When TaNbIn [I4mm] is calculated with HSE06, the density of states within about 0.2 eV of the Fermi level is 0.526 states/eV per atom and the mean Fermi velocity is 5.092 10⁵ m/s.
When RuAl [Amm2] is calculated with MGGAC, the density of states within about 0.2 eV of the Fermi level is 0.676 states/eV per atom.
When Ni₂In₃ [P-3m1] (+1.6% [11-20] uniaxial strain, lateral dimensions fixed) is calculated with r2SCAN, the lowest optical phonon at the zone centre (negative if imaginary) is 107.4 cm⁻¹.
We ran HSE06 on Sr₂Li₂HfSe₅ [C2/m] and found that its calculated smallest direct gap is 1.879 eV and its hole mass (harmonic mean over directions) is 0.469 m_e.
When Sr₂AuAs [Fm-3m] (cell parameters taken from Ba₂AuAs) is calculated with PET-OMat-S (machine-learned potential), the lowest optical phonon at the zone centre (negative if imaginary) is 40.18 cm⁻¹.
We ran HSE06 on CaAlGa₃O₇ [P1] (+2% [010] uniaxial strain, lateral dimensions fixed) (remark: without LO-TO splitting) and found that its top optical phonon is 864 cm-1.
When HgO2 [Pa-3] is calculated with r2SCAN (remark: without LO-TO splitting), the top optical phonon is 809 cm-1.
We ran M08-SO on InAlS₃ [R3m] (under biaxial strain of +2.25% in the (0001) plane, other dimensions fixed) and found that its calculated band gap is 4.87 eV.
We ran PET-OMAD-S (machine-learned potential) on ordered BeSe₀.₂₅Te₀.₇₅ [P-4m2] and found that its elastic constant C44 is 52.29 GPa, its Poisson's ratio (Hill average) is 0.229, its longitudinal speed of sound in a polycrystal is 4.872 km/s, its transverse speed of sound in a polycrystal is 2.889 km/s and its elastic Debye temperature is 346.6 K.
We ran PBEsol on In₂CF₂ [P-3m1] and found that its volume is 13.1 Å³/atom.
We ran r2SCAN+D4 on Ca₃S₂Te [P-3m1] ((0001) in-plane biaxial strain of -0.75%) and found that its volume is 25.6 Å³/atom.
We ran PET-OMAD-S+D3(BJ) (machine-learned potential) on ordered W₀.₅Mo₀.₅Se₂ [Cm] (under 4 GPa pressure) and found that its volume is 17.8 Å³/atom.
We ran r2SCAN on c-BAs (+2% [001] uniaxial strain, lateral dimensions fixed) and found that its energy relative to the unstrained cell is 4.805 meV/atom and its uniaxial stress, positive in tension is 5.663 GPa.
When Mg6SeS5 [P-62m] is calculated with r2SCAN, the volume is 18.2 Å³/atom.
We ran DD-r2SCANH on B₇NP₆ [I-4m2] and found that its calculated band gap is 1.35 eV.
We ran PET-OMat-S (machine-learned potential) on ordered Sr₀.₅Ca₀.₅Sb₂ [P-1] ((001) in-plane biaxial strain of +0.5%) (remark: without LO-TO splitting) and found that its top optical phonon is 156 cm-1.